First-principles data

With r2SCAN, we obtain for VMn₂ in C2/m, No. 12 (on the lattice of VMo2) (remark: doubtful) a near-Fermi-level density of states (DOS, window half-width ≈ 0.2 eV) of 0.635 states/eV per atom, a spin polarization around the Fermi energy of -32.04 % and a largest atomic spin magnetic moment of 3.597 μB. Calculations on CuInSn in P4₂/mmc, No. 131 with HISS yield a near-Fermi-level density of states (DOS, window half-width ≈ 0.2 eV) of 0.336 states/eV per atom. Calculations on BaNi2P4 in I4/mmm with PBEsol yield a near-Fermi-level density of states (DOS, window half-width ≈ 0.2 eV) of 0.393 states/eV per atom. Calculations on Cu₂InSnSb₂ in R3m, No. 160 with rev-vdW-DF2 yield a near-Fermi-level density of states (DOS, window half-width ≈ 0.2 eV) of 0.426 states/eV per atom. With PBEsol, we obtain for Sc3Mo in Immm a near-Fermi-level density of states (DOS, window half-width ≈ 0.2 eV) of 1.135 states/eV per atom and an average Fermi velocity of 2.317 10⁵ m/s. Calculations on VPd₂Cu in P4/mmm, No. 123 with r2SCAN+rVV10 yield a near-Fermi-level density of states (DOS, window half-width ≈ 0.2 eV) of 0.825 states/eV per atom and an average Fermi velocity of 3.651 10⁵ m/s. Calculations on epsilon-elemental iron (+2.25% shear strain between [0001] and [1-100]) with vdW-DF2 yield a near-Fermi-level density of states (DOS, window half-width ≈ 0.2 eV) of 1.439 states/eV per atom, an average Fermi velocity of 3.296 10⁵ m/s, a ΔE vs. the undeformed cell of 2.357 meV/atom and a shearing stress of 3.071 GPa. Calculations on VPd₂Ag in P4/mmm, No. 123 with r2SCAN yield a near-Fermi-level density of states (DOS, window half-width ≈ 0.2 eV) of 0.843 states/eV per atom, an average Fermi velocity of 3.943 10⁵ m/s, an unscreened plasma energy averaged over polarisation directions of 5.527 eV, a free-carrier plasma energy in the ab plane of 5.903 eV, an unscreened plasma frequency along c of 4.685 eV and a direction-averaged ρλ of 8.133 10⁻¹⁶ Ω m². Calculations on CdSn in Pm3̄m, No. 221 (on the lattice of InSn) with r2SCAN yield a near-Fermi-level density of states (DOS, window half-width ≈ 0.2 eV) of 0.493 states/eV per atom and an average Fermi velocity of 12.21 10⁵ m/s. With MS-PBEl, we obtain for TaNb in Cmme, No. 67 (on the lattice of TaW) a near-Fermi-level density of states (DOS, window half-width ≈ 0.2 eV) of 1.322 states/eV per atom and an average Fermi velocity of 4.797 10⁵ m/s. With GAM, we obtain for Fe₂Co₃Pd in P4mm, No. 99 (on the lattice of Fe2Co3Ni) a near-Fermi-level density of states (DOS, window half-width ≈ 0.2 eV) of 1.021 states/eV per atom, a spin polarization around the Fermi energy of -72.46 % and a largest atomic spin magnetic moment of 2.892 μB. Calculations on WTi₂Si₆ in C222, No. 21 (on the lattice of WMo2Si6) with mBEEF yield a near-Fermi-level density of states (DOS, window half-width ≈ 0.2 eV) of 0.270 states/eV per atom. With PBEsol, we obtain for BaNaMg2In2 in P-3m1 a near-Fermi-level density of states (DOS, window half-width ≈ 0.2 eV) of 0.690 states/eV per atom, an arithmetic mean of the Voigt and Reuss shear moduli of 15.20 GPa, a VRH-averaged elastic modulus E of 38.63 GPa, an elastic stiffness coefficient c11 of 60.29 GPa, an elastic stiffness coefficient c12 of 21.17 GPa and an elastic stiffness coefficient c13 of 15.30 GPa. With HSE06, we obtain for YbHgSn in P6₃mc, No. 186 (+1% biaxial strain in the (0001) plane) (remark: doubtful) a near-Fermi-level density of states (DOS, window half-width ≈ 0.2 eV) of 0.119 states/eV per atom. Calculations on tungsten(IV) sulfide in P6₃mc, No. 186 with r2SCAN+rVV10 yield a near-Fermi-level density of states (DOS, window half-width ≈ 0.2 eV) of 0.353 states/eV per atom. With r2SCAN+D3(BJ), we obtain for PdCu₂ in C2/m, No. 12 (at 4 GPa) a near-Fermi-level density of states (DOS, window half-width ≈ 0.2 eV) of 0.302 states/eV per atom.